Computed values

HSE06 hybrid DFT run on interstitial H in amorphous InGaZnO4 of low density (5.53 g/cm³), 168-atom sample no. 3 (remark: a learned potential made the glass; the activation energy is too high, to judge by measurements; the highest saddle's energy is only estimated) finished: long-range migration barrier from the deepest site (charge +1) = 1.43 eV